According to DFT (r2SCAN), 3C-germanium carbide has a shear modulus of 162 GPa and a Young's modulus of 378 GPa.

According to r2SCAN+U, murdochite-type Ni6MnO8 (Fm-3m) (remark: the magnetic order is undecided) has a net moment of 0.2 μB/atom.

According to r2SCAN+rVV10, MgBeSn₂P₄ (I4̄, no. 82) has a lattice thermal conductivity in its best direction at 300 K by the Boltzmann equation in r2SCAN of 20.64 W/(m K).

According to Boltzmann equation in the hybrid HSE06, with Te's mass set to 32.1, chalcopyrite copper aluminium ditelluride (temperature: 300, mass of: Te, mass: 32.1) has a mean lattice thermal conductivity at 300 K by the Boltzmann equation in HSE06, with one element's mass changed of 7.37 W/(m K), a lattice thermal conductivity in its best direction at 300 K by the Boltzmann equation in HSE06, with one element's mass changed of 7.98 W/(m K), a lattice thermal conductivity in its worst direction at 300 K by the Boltzmann equation in HSE06, with one element's mass changed of 7.07 W/(m K), a ratio of the best direction's lattice thermal conductivity to the worst's at 300 K by the Boltzmann equation in HSE06, with one element's mass changed of 1.13, a mean lattice thermal conductivity with one isotope of each element at 300 K by the Boltzmann equation in HSE06, with one element's mass changed of 7.41 W/(m K) and a mean width of the phonons, as a share of their frequency, at 300 K by the Boltzmann equation in HSE06, with one element's mass changed of 2.36 %.

According to hybrid DFT (HSE06), SrMg₂Sb₂ (P3̄m1, no. 164) has a computed least direct gap of 2.19 eV, a computed band gap with spin-orbit coupling of 1.28 eV, a density of 4.16 g/cm³ and an energy above competing phases of -116 meV/atom. In the lab, it shows a density of 4.2 g/cm³ (Al2CaSi2 type, X-ray density).

At the HSE06, on the structure from r2SCAN+U, of the electrons alone, at long wavelengths level, YCr(BO₃)₂ (R3̄, no. 148) shows a birefringence of 0.105 and a refractive index of 1.867.

At the r2SCAN+rVV10 level, TaSe₄ (C2/c, no. 15) shows a shear modulus of 17 GPa and a Young's modulus of 43 GPa.

At the DFT (r2SCAN) level, Ca₃Cu₆Ga₅ (Immm, no. 71) shows a computed band gap of 0.0 eV.